Calculated properties

Compound; Symmetry; Theory; Density of states at the Fermi energy [per eV per atom]
AgRhTeO6; #163; DFT (r2SCAN); 0.48